Simulation summary

a-InGaO (In:Ga = 1:2), Ga atom (neighbours O at 1.87, 1.90, 1.93, 2.01 and 2.01 Å; nearest metal Ga at 2.80 Å; 2.31 Å from the defect) at interstitial H (charge +1; as a hydroxyl; nearest metals Ga at 2.3 Å, In at 2.7 Å, Ga at 3.1 Å, In at 3.3 Å and Ga at 3.3 Å) / DFT (r2SCAN) (remark: such values missed their lab check; a learned potential made the glass) / ⁷¹Ga quadrupole coupling C_Q (eQV_zz/h) -20.2 MHz / EFG asymmetry parameter η 0.62
amorphous In-Ga-Zn-O (In:Ga:Zn = 1:4:1), Ga atom (bonded to 5 O at 1.91 to 2.04 Å), no defects, quench #3 / LAK on r2SCAN geometries (remark: such values missed their lab check; a learned potential made the glass) / ⁷¹Ga quadrupole coupling C_Q (eQV_zz/h) 15.4 MHz
a-GaZnO (Ga:Zn = 1:1), Ga atom (bonded to 4 O at 1.82 to 1.91 Å) (the higher in coupling of 2 such), no defects, quench #3 / LAK on r2SCAN geometries (remark: such values missed their lab check; a learned potential made the glass) / ⁷¹Ga quadrupole coupling C_Q (eQV_zz/h) 17.4 MHz
amorphous Ga-Zn oxide (Ga:Zn = 5:1), Ga atom (with a share of the trapped electrons; neighbours O at 1.83, 1.88 and 1.93 Å; nearest metal Ga at 2.45 Å; 1.48 Å from the defect) at an O vacancy with one H 2.1 Å away (charge -1; as H on metal; the missing O was bonded to 3 Ga; the metals nearest to the vacant site are Ga at 1.5 Å, Ga at 1.6 Å, Ga at 2.1 Å, Ga at 3.2 Å and Zn at 3.3 Å) / HSE06 on r2SCAN geometries (remark: such values missed their lab check; a learned potential made the glass; metals trap two of the electrons) / ⁷¹Ga quadrupole coupling C_Q (eQV_zz/h) 20.1 MHz / EFG asymmetry parameter η 0.49